chalcopyrite-type CuFeSe2: theory against experiment

Density. Measurements give 5.45 g/cm³ (eskebornite, X-ray density). Calculations give 5.53 g/cm³ with r2SCAN+rVV10 and 5.46 g/cm³ with r²SCAN.